{"formula": "In vacancy near the interface of HfO2 on an In-terminated InAs(001) surface", "case": "in InAs, 0.2 Å from HfO2/InAs interface 2, lower cation-terminated InAs(001) face, site coordinated by 2 As and 3 O", "xc": "HSE06 hybrid DFT", "remark": "one site in one model; one charge is only metastable; includes a wider rearrangement of the stack; the defect moves or rebonds away from this site; this method missed its lab check", "position of the vertical -2 → -1 level above the top of the valence band of InAs [eV]": 0.35, "structural relaxation energy after vertical charging, q = -2 to q = -1 [eV]": 0.33, "ΔQ (-1/-2) [amu^½ Å]": 5.6}
{"formula": "As vacancy near the Al2O3/In-terminated InAs(001) interface", "case": "8.2 Å into the InAs from interface 2, the lower cation-terminated (001) face of InAs against Al2O3, at a site bonded to 4 In", "xc": "HSE06 hybrid DFT", "remark": "one site in one model; one charge is only metastable; this method missed its lab check; includes rebonding", "position of the vertical 0 → -1 level above the top of the valence band of InAs [eV]": 0.97, "structural relaxation energy after vertical charging, q = 0 to q = -1 [eV]": 0.44, "position of the vertical -1 → 0 level above the top of the valence band of InAs [eV]": 0.10, "structural relaxation energy after vertical charging, q = -1 to q = 0 [eV]": 0.43, "ΔQ (0/-1) [amu^½ Å]": 15.5}